Computed values

According to LDA, CuAu2AgIn [P3m1] has an average DOS within approximately ±0.2 eV of the Fermi level of 0.290 states/eV per atom.